{"compound": "tetragonal PdIrHf4", "space_group": "P4/mcc", "method": "r2SCAN meta-GGA", "width of the hyperbolic frequency range [eV]": 0.00, "average interband dielectric loss factor ε″ over the 800–2500 nm band": 57}
{"compound": "orthorhombic Y5Sb4Te", "space_group": "Immm", "method": "r2SCAN+rVV10", "remark": "metallic, and in good metals electrons carry most of the heat", "Pugh's ductility index (B/G)": 1.58, "longitudinal sound velocity [km/s]": 4.52, "transverse sound velocity [km/s]": 2.65, "average sound velocity [km/s]": 2.94, "Debye temperature (ΘD) [K]": 283, "minimum lattice thermal conductivity [W/mK]": 0.57}
{"compound": "rhombohedral Al7Cu2Y2Ce", "space_group": "R-3m", "method": "r2SCAN meta-GGA", "cell volume per atom [Å³ per atom]": 18.6}
{"compound": "Sr2Pd6BAs", "space_group": "R-3m", "method": "r2SCAN meta-GGA", "calculated energy gap [eV]": 0.00}